Calculated properties

We ran transition-state theory on r²SCAN+rVV10 on the reaction O-H* + TiCl4 → O-TiCl3* + HCl at a full inhibitor layer of bis(dimethylamino)dimethylsilane (bound by SiMe2(NMe2)2 + H* → SiC4H12N* + C2H7N; 2.0 per nm²), less one molecule per cell, on amorphous TiO$_2$ surface bearing 4.1 OH groups per nm² (1.46 nm² supercell, gas pressure 10 Pa) (remark: not checked against measurements; one patch of a glass that a learned potential made; with estimated vibrations) and found that its log10 of the net rate per site in s⁻¹ at 150 °C, for this reaction in the absence of competing ones is 4.2, its log10 of the net rate per site in s⁻¹ at 250 °C, for this reaction in the absence of competing ones is 3.9 and its log10 of the net rate per site in s⁻¹ at 350 °C, for this reaction in the absence of competing ones is 3.4.
When the reaction Ru(tmm)(CO)3 → Ru(CO)3* + tmm* (Ru(tmm)(CO)3 = tricarbonyl(trimethylenemethane)ruthenium) at a full inhibitor layer of butanethiol (bound by BuSH → C4H9S* + H*; 5.1 per nm²), less one molecule per cell, on bare C54-phase TiSi$_2$(001) (1.57 nm² supercell, gas pressure 10 Pa) is calculated with transition-state theory on rev-vdW-DF2//r²SCAN+rVV10 (remark: not checked against measurements; from a constrained structure, not a true saddle; the final products' energy is unknown; the slab has a lower form; with estimated vibrations), the log10 of the net rate per site in s⁻¹ at 150 °C, for this reaction in the absence of competing ones is -42.3, the log10 of the net rate per site in s⁻¹ at 250 °C, for this reaction in the absence of competing ones is -34.6 and the log10 of the net rate per site in s⁻¹ at 350 °C, for this reaction in the absence of competing ones is -29.4.
When the reaction [C5H7O2]* + Mo(C6H6)2 → [C5H7O2]Mo(C6H6)* + C6H6 at a full inhibitor layer of acetylacetone (enol) (bound by Hacac → C5H7O2* + ½ H2; 3.4 per nm²), less one molecule per cell, on clean (100)-oriented TiN surface (1.78 nm² supercell, gas pressure 10 Pa) is calculated with transition-state theory on rev-vdW-DF2//r²SCAN+rVV10 (remark: not checked against measurements; a structure isn't fully relaxed; from a constrained structure, not a true saddle; its electronic state is in doubt; the top may be a constrained point on the way into the layer; with estimated vibrations), the log10 of the net rate per site in s⁻¹ at 150 °C, for this reaction in the absence of competing ones is -15.9, the log10 of the net rate per site in s⁻¹ at 250 °C, for this reaction in the absence of competing ones is -12.9 and the log10 of the net rate per site in s⁻¹ at 350 °C, for this reaction in the absence of competing ones is -10.8.
We ran transition-state theory on r²SCAN+rVV10 on the reaction Ru(chd)(CO)2* + H2 → Ru(chd)(CO)2(H2) (which leaves the surface) on methylated amorphous SiO2 (a model of SiOCH), with 2.8 Si-CH3 and 1.4 OH per nm², carrying the product of Ru(chd)(CO)3 → Ru(chd)(CO)2* + CO (1.45 nm² supercell, gas pressure 10 Pa) (remark: not checked against measurements; one patch of a glass that a learned potential made; the slab may have a lower form) and found that its log10 of the net rate per site in s⁻¹ at 150 °C, for this reaction in the absence of competing ones is 0.8, its log10 of the net rate per site in s⁻¹ at 250 °C, for this reaction in the absence of competing ones is 1.6, its log10 of the net rate per site in s⁻¹ at 350 °C, for this reaction in the absence of competing ones is 2.1 and its log10 of the net rate per site in s⁻¹ at 450 °C, for this reaction in the absence of competing ones is 2.5.
When the reaction MeSH → SMe* + H* (by S-H scission; MeSH = methanethiol) on amorphous Al$_2$O$_3$ surface bearing 7.2 OH groups per nm² (1.11 nm² supercell, gas pressure 10 Pa) is calculated with transition-state theory on HSE06-D3(BJ)//r²SCAN+rVV10 (remark: r2SCAN+rVV10 missed its lab check on sticking probabilities; one patch of a glass that a learned potential made; the product can fall back, so it assumes a further step that takes 1 s; the slab has a lower form; with estimated vibrations), the log10 of the net rate per site in s⁻¹ at 150 °C, for this reaction in the absence of competing ones is -8.3, the log10 of the net rate per site in s⁻¹ at 250 °C, for this reaction in the absence of competing ones is -9.0, the log10 of the net rate per site in s⁻¹ at 350 °C, for this reaction in the absence of competing ones is -9.5 and the log10 of the net rate per site in s⁻¹ at 450 °C, for this reaction in the absence of competing ones is -9.9.
We ran transition-state theory on rev-vdW-DF2//r²SCAN+rVV10 on the reaction MoF6 → MoF5* + F* at a full inhibitor layer of acetylacetone (enol) (bound by Hacac → C5H7O2* + ½ H2; 2.7 per nm²) on pristine W(110) (1.48 nm² supercell, gas pressure 10 Pa) (remark: not checked against measurements; each molecule is taken to wait as the bound ion; from a constrained structure, not a true saddle; the adsorbed precursor is ionized, so this holds only at about one per cell; the inhibitors move aside, over an unknown barrier; the product can fall back, so it assumes a further step that takes 1 s; the rate leaves out the wait in a deeper state, so may be far too fast; the top may be a constrained point on the way into the layer; with estimated vibrations) and found that its log10 of the net rate per site in s⁻¹ at 250 °C, for this reaction in the absence of competing ones is 1.6, its log10 of the net rate per site in s⁻¹ at 400 °C, for this reaction in the absence of competing ones is 0.0 and its log10 of the net rate per site in s⁻¹ at 550 °C, for this reaction in the absence of competing ones is -2.3.
When the reaction benzotriazole → C6H5N3* (with its ring open) on pristine Cu(111) (0.88 nm² supercell, gas pressure 10 Pa) is calculated with transition-state theory on rev-vdW-DF2//r²SCAN+rVV10 (remark: this method missed its lab check on sticking probabilities; the product can fall back, so it assumes a further step that takes 1 s; with estimated vibrations), the log10 of the net rate per site in s⁻¹ at 150 °C, for this reaction in the absence of competing ones is -9.3, the log10 of the net rate per site in s⁻¹ at 250 °C, for this reaction in the absence of competing ones is -10.1, the log10 of the net rate per site in s⁻¹ at 350 °C, for this reaction in the absence of competing ones is -10.7 and the log10 of the net rate per site in s⁻¹ at 450 °C, for this reaction in the absence of competing ones is -11.0.
We ran transition-state theory on ωB97M-V//r²SCAN+rVV10 on the reaction Mo(CO)6 → MoC6O6(NH2)* (in which the surface's Si-N bond parts, with what it took from the surface in brackets) at a full inhibitor layer of butylamine (bound by BuNH2 → C4H11N*; 1.7 per nm²), less one molecule per cell, on a-Si$_3$N$_4$ surface bearing 4.3 NH$_2$ groups and 4.3 NH groups per nm² (1.16 nm² supercell, gas pressure 10 Pa) (remark: not checked against measurements; its edge-sharing tetrahedra may be unusually reactive; one patch of a glass that a learned potential made; the slab has a lower form; with estimated vibrations) and found that its log10 of the net rate per site in s⁻¹ at 150 °C, for this reaction in the absence of competing ones is -12.6, its log10 of the net rate per site in s⁻¹ at 250 °C, for this reaction in the absence of competing ones is -10.5 and its log10 of the net rate per site in s⁻¹ at 350 °C, for this reaction in the absence of competing ones is -9.2.
We ran transition-state theory on r²SCAN+rVV10 on the reaction Ru(EtCp)2 → C14H17Ru* + H* (by C-H scission; Ru(EtCp)2 = bis(ethylcyclopentadienyl)ruthenium) at a full inhibitor layer of ethanol (bound by EtOH → C2H5O* + ½ H2; 5.9 per nm²) on bare Mo(110) (1.54 nm² cell, gas at 10 Pa) (remark: not checked against measurements; an unconfirmed saddle; assumes that the H is carried off; with estimated vibrations) and found that its log10 of the net rate per site in s⁻¹ at 150 °C, for this reaction in the absence of competing ones is -6.4, its log10 of the net rate per site in s⁻¹ at 250 °C, for this reaction in the absence of competing ones is -5.5 and its log10 of the net rate per site in s⁻¹ at 350 °C, for this reaction in the absence of competing ones is -4.8.
When the reaction PhPO3H2 → C6H6O3P* + H* (by O-H scission; PhPO3H2 = phenylphosphonic acid) on amorphous HfO$_2$ surface bearing 6.7 OH groups per nm² (1.19 nm² supercell, gas pressure 10 Pa) is calculated with transition-state theory on optB88-vdW//r²SCAN+rVV10 (remark: r2SCAN+rVV10 missed its lab check on sticking probabilities; no saddle was found; one patch of a glass that a learned potential made; the product can fall back, so it assumes a further step that takes 1 s), the log10 of the net rate per site in s⁻¹ at 150 °C, for this reaction in the absence of competing ones is 4.3, the log10 of the net rate per site in s⁻¹ at 250 °C, for this reaction in the absence of competing ones is 4.3, the log10 of the net rate per site in s⁻¹ at 350 °C, for this reaction in the absence of competing ones is 2.8 and the log10 of the net rate per site in s⁻¹ at 450 °C, for this reaction in the absence of competing ones is 0.2.
When the reaction Ru(acac)2(CO)2 → Ru(acac)2(CO)* + CO* (Ru(acac)2(CO)2 = bis(acetylacetonato)dicarbonylruthenium) at a full inhibitor layer of (dimethylamino)trimethylsilane (bound by SiMe3(NMe2) → SiC5H14N* + ½ H2; 1.9 per nm²), less one molecule per cell, on pristine Ru(0001) (1.57 nm² supercell, gas pressure 10 Pa) is calculated with transition-state theory on optB88-vdW//r²SCAN+rVV10 (remark: not checked against measurements; from a constrained structure, not a true saddle; the inhibitors move aside, over an unknown barrier; with estimated vibrations), the log10 of the net rate per site in s⁻¹ at 150 °C, for this reaction in the absence of competing ones is 4.1, the log10 of the net rate per site in s⁻¹ at 250 °C, for this reaction in the absence of competing ones is 4.1 and the log10 of the net rate per site in s⁻¹ at 350 °C, for this reaction in the absence of competing ones is 4.0.
We ran transition-state theory on ωB97M-V//r²SCAN+rVV10 on the reaction N-H* + Ru(dmpd)2 → N-Ru(dmpd)* + Hdmpd (Ru(dmpd)2 = bis(2,4-dimethylpentadienyl)ruthenium) on AlN(0001) slab in which three of every four top aluminum atoms carry NH$_2$ and the fourth carries NH$_3$ (1.00 nm² supercell, gas pressure 10 Pa) (remark: r2SCAN+rVV10 missed its lab check on sticking probabilities; a lower path may exist; an upper limit; the polar slab has an unscreened field) and found that its log10 of the net rate per site in s⁻¹ at 150 °C, for this reaction in the absence of competing ones is -25.4, its log10 of the net rate per site in s⁻¹ at 250 °C, for this reaction in the absence of competing ones is -20.7, its log10 of the net rate per site in s⁻¹ at 350 °C, for this reaction in the absence of competing ones is -17.5 and its log10 of the net rate per site in s⁻¹ at 450 °C, for this reaction in the absence of competing ones is -15.1.
When the reaction O-H* + MoO2Cl2 → O-MoO2Cl* + HCl at a full inhibitor layer of bis(dimethylamino)dimethylsilane (bound by SiMe2(NMe2)2 + H* → SiC4H12N* + C2H7N; 2.3 per nm²) on monoclinic ZrO$_2$($\bar{1}$11), hydroxylated (4.5 bridging OH per nm²) (1.33 nm² supercell, gas pressure 10 Pa) is calculated with transition-state theory on optB88-vdW//r²SCAN+rVV10 (remark: not checked against measurements; an unconfirmed saddle; other bonds change too; the reference layer relaxed to a lower form; with estimated vibrations), the log10 of the net rate per site in s⁻¹ at 250 °C, for this reaction in the absence of competing ones is -16.8, the log10 of the net rate per site in s⁻¹ at 400 °C, for this reaction in the absence of competing ones is -13.4 and the log10 of the net rate per site in s⁻¹ at 550 °C, for this reaction in the absence of competing ones is -11.3.
We ran transition-state theory on optB88-vdW//r²SCAN+rVV10 on the reaction Ge-H* + SiMe3(NMe2) → Ge-SiMe3* + HNMe2 (SiMe3(NMe2) = (dimethylamino)trimethylsilane) on Si0.5Ge0.5(100)-(2×1), with one H on each dimer atom (1.22 nm² cell, gas at 10 Pa) (remark: r2SCAN+rVV10 missed its lab check on sticking probabilities; one random arrangement of the alloy) and found that its log10 of the net rate per site in s⁻¹ at 150 °C, for this reaction in the absence of competing ones is -7.3, its log10 of the net rate per site in s⁻¹ at 250 °C, for this reaction in the absence of competing ones is -6.3, its log10 of the net rate per site in s⁻¹ at 350 °C, for this reaction in the absence of competing ones is -5.6 and its log10 of the net rate per site in s⁻¹ at 450 °C, for this reaction in the absence of competing ones is -5.0.